low-density a-InGaZnO4 model with ρ = 5.24 g·cm⁻³, Ga atom (neighbours O at 1.82, 1.83, 1.88 and 1.89 Å; nearest metal Zn at 3.16 Å; 4.67 Å from the defect) at an O vacancy (charge +1; the missing O was bonded to 1 Ga and 2 Zn; nearest metals Ga at 1.8 Å, Zn at 2.0 Å, Zn at 2.2 Å, Zn at 3.0 Å and Ga at 3.6 Å) by DFT (r2SCAN) (remark: a learned potential made the glass; this form is never the stable one in HSE06) => s-channel spin population in the atom's projector augmented-wave sphere 0.004 electrons, p spin population ρ_p inside the atom's PAW sphere 0.005 electrons, d component of the site-projected spin magnetisation (PAW sphere) 0.001 electrons
gas-phase reaction ZrF3(OH) → ZrF2(OH) + F by ωB97M-V//PBE0-D3(BJ) (remark: not checked against measurements) => BDE_298 651.3 kJ/mol, Gibbs free energy change of the reaction at 298 K and 1 bar 609 kJ/mol, Gibbs free energy change of the reaction at 500 K and 1 bar 581 kJ/mol, Gibbs free energy change of the reaction at 700 K and 1 bar 553 kJ/mol
cyclo[CCCH2CH2CCHCH2CH]* → cyclo[CCCH2CH2CCCH2CH]* + H* on Rh(211) by rev-vdW-DF2 (remark: this method missed its lab check) => E_TS − E_IS, with the adsorbed reactant as initial state 0.28 eV
amorphous In-Ga-Zn oxide (In:Ga:Zn = 1:3:6), Zn atom (bonded to 4 O at 1.86 to 2.28 Å), defect-free, quenched sample 1 by HSE06 on r2SCAN geometries (remark: such values missed their lab check; a learned potential made the glass) => zinc-67 quadrupolar coupling C_Q 44.9 MHz
amorphous HfO2 surface with an OH density of 6.7 nm⁻², reaction Hf(NEtMe)4 → HfC12H32N4(H)* (in which the surface's O-H bond parts, with what it took from the surface in brackets; Hf(NEtMe)4 = tetrakis(ethylmethylamido)hafnium) at a full inhibitor layer of bis(dimethylamino)dimethylsilane (bound by SiMe2(NMe2)2 + H* → SiC4H12N* + C2H7N; 1.7 per nm²), cell footprint 1.19 nm², gas pressure set to 10 Pa by transition-state theory on ωB97M-V//r2SCAN+rVV10 (remark: not checked against measurements; one patch of a glass that a learned potential made; with estimated vibrations) => Arrhenius activation energy referenced to the adsorbed state at 250 °C 0.48 eV, log10 of the forward rate constant from the adsorbed state (s⁻¹) at 250 °C 6.8, log10(forward TOF / s⁻¹) at 250 °C, without the back reaction 0.6
O vacancy with added F near the amorphous HfO2/amorphous In3GaZn2O8 interface, depth in a-HfO2 = 0.8 Å, relative to interface 1 by hybrid DFT (HSE06) (remark: one site in one model; the defect moves or rebonds away from this site; a lower structure may be missing; not checked against measurements) => energy of reaction for passivation, atoms referenced to F2 molecules, Fermi energy at midgap of a-In3GaZn2O8 (negative = exothermic) -2.60 eV, ΔE of the reaction defect + HF → passivated defect + 1/2 H2 at E_F = midgap of amorphous In3GaZn2O8 (ΔE < 0 exothermic) 0.31 eV
reaction of [Ti(OH)4(H2O)2] with NH3 in water to give [Ti(NH3)(OH)4] and 2 H2O by DLPNO-CCSD(T)/CBS//B3LYP-D4 plus ωB97M-V/SMD solvation with no outer waters (remark: not checked against measurements, and ωB97M-V/SMD's mean absolute error on binding constants is 8.1 log units) => logarithm of the equilibrium constant (log_10 K) at 25 °C 5.9
Ru(0001)-(2×2) with 0.25 ML of O in hcp sites, C atom (bonded to 3 H and N; one of 8 alike) of intact adsorbed Zr(NMe2)4, surface coverage 0.99 nm⁻² by r2SCAN ΔSCF on r2SCAN+rVV10 geometries (remark: not checked against measurements) => ΔBE(C 1s) vs. C bonded to 3 H and N in Zr(NMe2)4(g), after adding the work function Φ of the adsorbate-free surface -0.99 eV, initial-state part of the C 1s shift (relative to C bonded to 3 H and N in gaseous Zr(NMe2)4, after adding the adsorbate-free surface's work function) 1.18 eV, final-state (screening) part of the C 1s shift (relative to C bonded to 3 H and N in gaseous Zr(NMe2)4, after adding the adsorbate-free surface's work function) -2.17 eV